DFT results

## hexagonal Hf4InC2S (No. 187)
r2SCAN meta-GGA results
reflectance at 450 nm: 43 %
reflectance at 550 nm: 47 %
reflectance at 633 nm: 49 %
reflectance at 650 nm: 49 %

## tetragonal Ca4MgPd3 (No. 140)
r2SCAN meta-GGA results
reflectance at 450 nm: 46 %
reflectance at 550 nm: 57 %
reflectance at 633 nm: 64 %
reflectance at 650 nm: 65 %